With r2SCAN, we obtain for BaV<sub>2</sub>O<sub>8</sub>Se in Pnma, No. 62 a net spin moment of 0.00 μ_B/atom.
With r2SCAN+U, we obtain for Cr<sub>2</sub>Ca<sub>3</sub>Si<sub>3</sub>O<sub>12</sub> in Ia-3d, No. 230 a theoretical minimum direct band gap of 3.76 eV.
Calculations on ordered Sr<sub>0.5</sub>Ca<sub>0.5</sub>Cu<sub>2</sub> in Imm2, No. 44 with r2SCAN yield a bulk modulus B of 56 GPa.
Calculations on InCs<sub>2</sub>AsTe in Pbcm, No. 57 with r2SCAN+rVV10 yield an atomic volume of 42.2 A^3/atom.
With r2SCAN, we obtain for OsNb in P4/mmm, No. 123 an E<sub>f</sub> of -0.18 eV per atom.
With r2SCAN, we obtain for a neutral V<sub>O</sub> center in Y<sub>4</sub>AlO<sub>10</sub>As in Cc, No. 9 (O-rich growth conditions) a formation energy E<sub>f</sub> of 2.59 eV.
With r2SCAN, we obtain for Zn<sub>2</sub>BaN<sub>2</sub> in Pnma, No. 62 a net spin moment of 0.00 μ_B/atom.
Calculations on Ti<sub>12</sub>Zn<sub>5</sub>MgO<sub>30</sub> in P1, No. 1 with r2SCAN yield a modulus of elasticity in shear of 69 GPa and a Young modulus of 183 GPa.
With r2SCAN, we obtain for Ta<sub>5</sub>AuBiAg<sub>5</sub>Cs<sub>12</sub>Te<sub>20</sub>Se<sub>4</sub> in C2, No. 5 an atomic volume of 41.7 A^3/atom.
With r2SCAN+U, we obtain for Mo<sub>4</sub>K<sub>3</sub>O<sub>12</sub> in R-3, No. 148 an atomic volume of 16.4 A^3/atom.
Calculations on ZnCuSeCl in Pmmn, No. 59 with HSE06+D3 yield an atomic volume of 20.3 A^3/atom.
With HSE06, we obtain for MnTb<sub>7</sub>Br<sub>12</sub> in R-3, No. 148 (remark: 4f levels left out) a theoretical minimum direct band gap of 0.79 eV.